DFT results

When PdPtY in Cmcm, No. 63 is calculated with r2SCAN meta-GGA, the electric field gradient V_zz at Pt is 25.0 ×10²¹ V/m² and the asymmetry parameter of the electric field gradient at Pt is 0.78. When Au_i in a-O-La-Al (20 at.% La and 20 at.% Al, balance O) (⟨…⟩ over sites) is calculated with HSE06 hybrid DFT (remark: this method failed its lab check; a learned potential made the glass), the (+/−) transition level above the valence band is 3.06 eV and the (+/−) transition level below the conduction band is 2.21 eV. We ran r2SCAN meta-GGA on La2Pd3PtSi4 in P-4m2 and found that its electric field gradient V_zz at Pt is -6.61 ×10²¹ V/m² and its asymmetry parameter of the electric field gradient at Pt is 0.00. When CrF5Sn in Immm, No. 71 is calculated with r2SCAN + SOC, the m_orb(Cr) for M ∥ [0.44 0 1] is -0.028 μ_B. As measured, Dy (P63/mmc) has an ordered moment of 9.5 μB (hexagonal, for Dy, neutron diffraction). We ran B3LYP on hcp Dy (remark: 4f moments left out) and found that its spin magnetic moment of Dy is 0.35 μ_B. When interstitial B in RbNa2BO3 in Pmmn is calculated with HSE06 hybrid DFT (remark: further charges may be stable), the (3+/+) transition level above the valence band is 1.82 eV, the (3+/+) transition level below the conduction band is 3.03 eV, the (+/0) donor level above the valence band is 2.89 eV and the (+/0) donor level below the conduction band is 1.96 eV. We ran r2SCAN + SOC on electrons in Ba3ScTe5 in P63/mcm (remark: The undoped crystal's own electrons and holes change the coefficient by 10 μV/K or more up to 10²¹ per cm³ at 300 K, up to 10²¹ at 600 K and up to 10²¹ at 900 K, and the second set's often at heavier doping and lower temperature too. Those values, of which some even have their sign reversed, hang on the overlap, and on giving electrons and holes the same relaxation time. r2SCAN can close a real gap. HSE06 gives these bands no gap) and found that its S (600 K, doping 1e+18 cm⁻³) is -1 μV/K and its S (600 K, doping 1e+20 cm⁻³) is 0 μV/K. We ran r2SCAN meta-GGA on Au-197 Mossbauer data on AuRhSe2 in R-3m, No. 166 and found that its quadrupole splitting ΔE_Q of Au is -4.43 mm/s, its electric field gradient V_zz at Au is -41.8 ×10²¹ V/m² and its asymmetry parameter of the electric field gradient at Au is 0.00.